Within r2SCAN+rVV10, La6GeAs5 in C2/m, No. 12 is found to have an average atomic basin volume of lanthanum from Bader analysis of 23.3 Å^3, an average atomic basin volume of germanium from Bader analysis of 36.5 Å^3 and an average atomic basin volume of arsenic from Bader analysis of 35.7 Å^3.
Within r2SCAN+rVV10, C8N2F4 in P212121, No. 19 is found to have an average atomic basin volume of carbon from Bader analysis of 8.6 Å^3, an average atomic basin volume of nitrogen from Bader analysis of 22.2 Å^3 and an average atomic basin volume of fluorine from Bader analysis of 15.2 Å^3.
Within r2SCAN, Ni6Sb in R-3m is found to have an average atomic basin volume of nickel from Bader analysis of 11.0 Å^3 and an average atomic basin volume of antimony from Bader analysis of 15.8 Å^3.
Within r2SCAN, Hf3AuC in Cmcm is found to have an average atomic basin volume of hafnium from Bader analysis of 14.8 Å^3, an average atomic basin volume of gold from Bader analysis of 28.1 Å^3 and an average atomic basin volume of carbon from Bader analysis of 14.5 Å^3.
Within r2SCAN, La2Rh3CuAs4 (lanthanum rhodium copper arsenide) in P-4m2, No. 115 is found to have an average atomic basin volume of lanthanum from Bader analysis of 21.0 Å^3, an average atomic basin volume of rhodium from Bader analysis of 18.5 Å^3, an average atomic basin volume of copper from Bader analysis of 13.8 Å^3 and an average atomic basin volume of arsenic from Bader analysis of 18.8 Å^3.
Within r2SCAN+U, Co2V2O7 (cobalt vanadium oxide) in P21/c, No. 14 is found to have an average atomic basin volume of cobalt from Bader analysis of 8.9 Å^3, an average atomic basin volume of vanadium from Bader analysis of 7.5 Å^3 and an average atomic basin volume of oxygen from Bader analysis of 13.7 Å^3.
Ba3SnO4 (barium tin oxide) in Pmn21, No. 31 was studied in r2SCAN, where its average atomic basin volume of barium from Bader analysis equals 24.5 Å^3, its average atomic basin volume of tin from Bader analysis equals 23.5 Å^3 and its average atomic basin volume of oxygen from Bader analysis equals 16.3 Å^3.
PdSn4S3 (palladium tin sulfide) in Pm, No. 6 was studied in r2SCAN+rVV10, where its average atomic basin volume of palladium from Bader analysis equals 22.9 Å^3, its average atomic basin volume of tin from Bader analysis equals 21.5 Å^3 and its average atomic basin volume of sulfur from Bader analysis equals 24.6 Å^3.
intermetallic HfCoGa2 in I4mm, No. 107 was studied in r2SCAN, where its average atomic basin volume of hafnium from Bader analysis equals 13.9 Å^3, its average atomic basin volume of cobalt from Bader analysis equals 14.6 Å^3 and its average atomic basin volume of gallium from Bader analysis equals 15.5 Å^3.
Within r2SCAN, NaCO2Cl in C2/m, No. 12 is found to have an average atomic basin volume of sodium from Bader analysis of 9.0 Å^3, an average atomic basin volume of carbon from Bader analysis of 4.8 Å^3, an average atomic basin volume of oxygen from Bader analysis of 20.1 Å^3 and an average atomic basin volume of chlorine from Bader analysis of 37.2 Å^3.
Within r2SCAN+rVV10, Er4Po3S4 in C2/m, No. 12 is found to have an average atomic basin volume of erbium from Bader analysis of 15.7 Å^3, an average atomic basin volume of polonium from Bader analysis of 42.4 Å^3 and an average atomic basin volume of sulfur from Bader analysis of 27.5 Å^3.
Within r2SCAN+U, BaCoAtO6 in P312, No. 149 is found to have an average atomic basin volume of barium from Bader analysis of 26.0 Å^3, an average atomic basin volume of cobalt from Bader analysis of 7.2 Å^3, an average atomic basin volume of astatine from Bader analysis of 11.8 Å^3 and an average atomic basin volume of oxygen from Bader analysis of 15.1 Å^3.